Calculated properties

a mean-field microkinetic model on optB88-vdW//rev-vdW-DF2 (worse than guessing on published processes) run on thermal Rh ALD (precursor: Rh(COD)Cp, reactant: O2, substrate: Rh(211)), doses: 10 Pa for 2 s then 100 Pa for 10 s, with 5 s purges, cod: 1,5-cyclooctadiene (remark: this model missed its lab check; depends on steps whose barriers are unknown; every site acts as a step edge in the model; the precursor already loosens a ligand as it lands; the model has no sink for the precursor's carbon, so any that stays limits growth; no sign that the precursor is stable; crowding rests on a rough rule; saturation is unsure, as dense layers rebuild the surface) finished: upper temperature limit of the ALD window (scanned from 50 to 400 °C) = 400 °C
DFT (r2SCAN) run on Zr-site Bi in amorphous Ni50Zr50, arithmetic mean over sites (remark: this method missed its lab check; a learned potential made the glass; only 2 sites gave a value; sites were chosen for an easy hop of the host's atom) finished: vacancy-hop activation energy relative to Zr self-diffusion (migration barrier difference minus binding energy) = -0.06 eV
r2SCAN with HSE06 band edges run on wurtzite beryllia in P63mc, Au-on-Be substitution (Au(Be)) (remark: spin-orbit coupling matters here, and is left out; less sure for a partly filled d or f shell; the host's gap may be too narrow; this method missed its lab check) finished: (+/0) CTL above the VBM = 2.70 eV, (+/0) CTL below the CBM = 6.87 eV, (0/-) CTL above the VBM = 3.61 eV, (0/-) CTL below the CBM = 5.95 eV
DFT (r2SCAN) run on gallium(III) nitride (GaN), P–N complex (P(N)–N(i)), charge +1, C1 symmetry, local vibrational mode: the highest of 6 found about its light atoms finished: fractional contribution to the kinetic energy of the mode from one nitrogen atom located 1.74 Å from the defect phosphorus = 0.42, kinetic energy distribution (KED) fraction for the P atom in the defect = 0.17, fractional contribution to the kinetic energy of the mode from one nitrogen atom located 1.78 Å from the defect phosphorus = 0.15, kinetic energy distribution (KED) fraction for one nitrogen atom in the vicinity of the defect = 0.10, kinetic energy fraction of the mode localized on a Ga neighbor at 1.93 Å from the defect N = 0.02